{"compound": "NbHfONS2", "space_group": "P2_1", "method": "G₀W₀@r2SCAN (with r2SCAN's spin-orbit coupling added)", "computed direct QP gap (G₀W₀+SOC) [eV]": 2.59, "computed energy difference between the lowest direct and fundamental quasiparticle gaps (G₀W₀ including spin–orbit coupling) [eV]": 0.18}
{"compound": "Mo2SiSe2S4", "space_group": "Pc", "method": "G₀W₀@r2SCAN (with r2SCAN's spin-orbit coupling added)", "computed direct QP gap (G₀W₀+SOC) [eV]": 2.00, "computed energy difference between the lowest direct and fundamental quasiparticle gaps (G₀W₀ including spin–orbit coupling) [eV]": 0.00}
{"compound": "W2LiO4Br5", "space_group": "P-1", "method": "G₀W₀@r2SCAN (with r2SCAN's spin-orbit coupling added)", "computed direct QP gap (G₀W₀+SOC) [eV]": 2.19, "computed energy difference between the lowest direct and fundamental quasiparticle gaps (G₀W₀ including spin–orbit coupling) [eV]": 0.00}
{"compound": "BeSiP2", "space_group": "Pmc21", "method": "G₀W₀@r2SCAN", "computed direct QP gap (G₀W₀+SOC) [eV]": 2.15, "computed energy difference between the lowest direct and fundamental quasiparticle gaps (G₀W₀ including spin–orbit coupling) [eV]": 0.35}
{"compound": "cesium germanide CsGe", "space_group": "C2/c", "method": "G₀W₀@r2SCAN (with r2SCAN's spin-orbit coupling added)", "computed direct QP gap (G₀W₀+SOC) [eV]": 2.38, "computed energy difference between the lowest direct and fundamental quasiparticle gaps (G₀W₀ including spin–orbit coupling) [eV]": 0.02}
{"compound": "zinc silicon arsenide", "space_group": "P-42c", "method": "G₀W₀@r2SCAN (with r2SCAN's spin-orbit coupling added)", "computed direct QP gap (G₀W₀+SOC) [eV]": 1.42, "computed energy difference between the lowest direct and fundamental quasiparticle gaps (G₀W₀ including spin–orbit coupling) [eV]": 0.38}
{"compound": "Ga3Ca2Si3O12F", "space_group": "P2_1/m", "method": "G₀W₀@r2SCAN (with r2SCAN's spin-orbit coupling added)", "computed direct QP gap (G₀W₀+SOC) [eV]": 6.96, "computed energy difference between the lowest direct and fundamental quasiparticle gaps (G₀W₀ including spin–orbit coupling) [eV]": 0.03}
{"compound": "ordered In2Te3.5Se1.5", "space_group": "P2/m", "method": "G₀W₀@r2SCAN (with r2SCAN's spin-orbit coupling added)", "computed direct QP gap (G₀W₀+SOC) [eV]": 1.41, "computed energy difference between the lowest direct and fundamental quasiparticle gaps (G₀W₀ including spin–orbit coupling) [eV]": 0.21}
{"compound": "magnesium metagermanate", "space_group": "R3c", "method": "G₀W₀@r2SCAN (with r2SCAN's spin-orbit coupling added)", "computed direct QP gap (G₀W₀+SOC) [eV]": 5.67, "computed energy difference between the lowest direct and fundamental quasiparticle gaps (G₀W₀ including spin–orbit coupling) [eV]": 0.08}
{"compound": "Sr3PbSeS3", "space_group": "P4/nmm", "method": "G₀W₀@r2SCAN (with r2SCAN's spin-orbit coupling added)", "computed direct QP gap (G₀W₀+SOC) [eV]": 1.28, "computed energy difference between the lowest direct and fundamental quasiparticle gaps (G₀W₀ including spin–orbit coupling) [eV]": 0.00}
{"compound": "tin tantalum oxide Sn3Ta4O13", "space_group": "R3m", "method": "G₀W₀@r2SCAN (with r2SCAN's spin-orbit coupling added)", "computed direct QP gap (G₀W₀+SOC) [eV]": 4.06, "computed energy difference between the lowest direct and fundamental quasiparticle gaps (G₀W₀ including spin–orbit coupling) [eV]": 0.04}
{"compound": "KLaCd2Te2S2", "space_group": "P-3m1", "method": "G₀W₀@r2SCAN (with r2SCAN's spin-orbit coupling added)", "computed direct QP gap (G₀W₀+SOC) [eV]": 2.60, "computed energy difference between the lowest direct and fundamental quasiparticle gaps (G₀W₀ including spin–orbit coupling) [eV]": 0.00}
{"compound": "Sn4Si2TeSe2S5", "space_group": "P1", "method": "G₀W₀@r2SCAN (with r2SCAN's spin-orbit coupling added)", "computed direct QP gap (G₀W₀+SOC) [eV]": 2.27, "computed energy difference between the lowest direct and fundamental quasiparticle gaps (G₀W₀ including spin–orbit coupling) [eV]": 0.00}
{"compound": "Zn3BeSe4", "space_group": "P-43m", "method": "G₀W₀@r2SCAN (with r2SCAN's spin-orbit coupling added)", "computed direct QP gap (G₀W₀+SOC) [eV]": 3.27, "computed energy difference between the lowest direct and fundamental quasiparticle gaps (G₀W₀ including spin–orbit coupling) [eV]": 0.00}
{"compound": "KHgSbTe3", "space_group": "P21/c", "method": "G₀W₀@r2SCAN (with r2SCAN's spin-orbit coupling added)", "computed direct QP gap (G₀W₀+SOC) [eV]": 1.87, "computed energy difference between the lowest direct and fundamental quasiparticle gaps (G₀W₀ including spin–orbit coupling) [eV]": 0.09}
{"compound": "In6Te11Se4", "space_group": "Cm", "method": "G₀W₀@r2SCAN (with r2SCAN's spin-orbit coupling added)", "computed direct QP gap (G₀W₀+SOC) [eV]": 1.79, "computed energy difference between the lowest direct and fundamental quasiparticle gaps (G₀W₀ including spin–orbit coupling) [eV]": 0.10}
{"compound": "NaGa3(SeO4)2F6", "space_group": "R-3m", "method": "G₀W₀@r2SCAN (with r2SCAN's spin-orbit coupling added)", "computed direct QP gap (G₀W₀+SOC) [eV]": 7.35, "computed energy difference between the lowest direct and fundamental quasiparticle gaps (G₀W₀ including spin–orbit coupling) [eV]": 0.00}
{"compound": "SrSiTeO6", "space_group": "P312", "method": "G₀W₀@r2SCAN (with r2SCAN's spin-orbit coupling added)", "computed direct QP gap (G₀W₀+SOC) [eV]": 6.88, "computed energy difference between the lowest direct and fundamental quasiparticle gaps (G₀W₀ including spin–orbit coupling) [eV]": 0.20}
{"compound": "GeNb9O9Cl20F", "space_group": "Cm", "method": "G₀W₀@r2SCAN (with r2SCAN's spin-orbit coupling added)", "computed direct QP gap (G₀W₀+SOC) [eV]": 2.28, "computed energy difference between the lowest direct and fundamental quasiparticle gaps (G₀W₀ including spin–orbit coupling) [eV]": 0.04}
{"compound": "hafnium pyroarsenate", "space_group": "P6_3/m", "method": "G₀W₀@r2SCAN (with r2SCAN's spin-orbit coupling added)", "computed direct QP gap (G₀W₀+SOC) [eV]": 7.59, "computed energy difference between the lowest direct and fundamental quasiparticle gaps (G₀W₀ including spin–orbit coupling) [eV]": 0.00}
{"compound": "ordered Ge0.75Si0.25O2", "space_group": "Immm", "method": "G₀W₀@r2SCAN (with r2SCAN's spin-orbit coupling added)", "computed direct QP gap (G₀W₀+SOC) [eV]": 5.31, "computed energy difference between the lowest direct and fundamental quasiparticle gaps (G₀W₀ including spin–orbit coupling) [eV]": 0.00}
{"compound": "MgSr2TeO6", "space_group": "R-3m", "method": "G₀W₀@r2SCAN (with r2SCAN's spin-orbit coupling added)", "computed direct QP gap (G₀W₀+SOC) [eV]": 6.05, "computed energy difference between the lowest direct and fundamental quasiparticle gaps (G₀W₀ including spin–orbit coupling) [eV]": 0.00}
{"compound": "γ-Be2BO3F", "method": "G₀W₀@r2SCAN", "computed direct QP gap (G₀W₀+SOC) [eV]": 10.13, "computed energy difference between the lowest direct and fundamental quasiparticle gaps (G₀W₀ including spin–orbit coupling) [eV]": 0.03}
{"compound": "calcium niobium oxynitride", "space_group": "Pmc2_1", "method": "G₀W₀@r2SCAN (with r2SCAN's spin-orbit coupling added)", "computed direct QP gap (G₀W₀+SOC) [eV]": 2.97, "computed energy difference between the lowest direct and fundamental quasiparticle gaps (G₀W₀ including spin–orbit coupling) [eV]": 0.00}
{"compound": "V2O5", "space_group": "P4/n", "method": "G₀W₀@r2SCAN", "computed direct QP gap (G₀W₀+SOC) [eV]": 2.63, "computed energy difference between the lowest direct and fundamental quasiparticle gaps (G₀W₀ including spin–orbit coupling) [eV]": 0.00}
{"compound": "tin diselenide", "space_group": "P4_2/nmc", "method": "G₀W₀@r2SCAN (with r2SCAN's spin-orbit coupling added)", "computed direct QP gap (G₀W₀+SOC) [eV]": 1.32, "computed energy difference between the lowest direct and fundamental quasiparticle gaps (G₀W₀ including spin–orbit coupling) [eV]": 0.00}
{"compound": "hafnium tin sulfide HfSnS3", "space_group": "P2_1/c", "method": "G₀W₀@r2SCAN (with r2SCAN's spin-orbit coupling added)", "computed direct QP gap (G₀W₀+SOC) [eV]": 2.09, "computed energy difference between the lowest direct and fundamental quasiparticle gaps (G₀W₀ including spin–orbit coupling) [eV]": 0.00}
{"compound": "α-lithium aluminate", "method": "G₀W₀@r2SCAN", "computed direct QP gap (G₀W₀+SOC) [eV]": 10.30, "computed energy difference between the lowest direct and fundamental quasiparticle gaps (G₀W₀ including spin–orbit coupling) [eV]": 0.12}
{"compound": "B2P2O7F2", "space_group": "P-1", "method": "G₀W₀@r2SCAN", "computed direct QP gap (G₀W₀+SOC) [eV]": 11.39, "computed energy difference between the lowest direct and fundamental quasiparticle gaps (G₀W₀ including spin–orbit coupling) [eV]": 0.00}
{"compound": "cubic hafnium oxide", "space_group": "Fm-3m", "method": "G₀W₀@r2SCAN (with r2SCAN's spin-orbit coupling added)", "computed direct QP gap (G₀W₀+SOC) [eV]": 5.82, "computed energy difference between the lowest direct and fundamental quasiparticle gaps (G₀W₀ including spin–orbit coupling) [eV]": 0.00}
{"compound": "BAsO3", "space_group": "Cc", "method": "G₀W₀@r2SCAN (with r2SCAN's spin-orbit coupling added)", "computed direct QP gap (G₀W₀+SOC) [eV]": 7.91, "computed energy difference between the lowest direct and fundamental quasiparticle gaps (G₀W₀ including spin–orbit coupling) [eV]": 0.44}
{"compound": "Si4BC4P", "space_group": "R3m", "method": "G₀W₀@r2SCAN", "computed direct QP gap (G₀W₀+SOC) [eV]": 3.50, "computed energy difference between the lowest direct and fundamental quasiparticle gaps (G₀W₀ including spin–orbit coupling) [eV]": 1.60}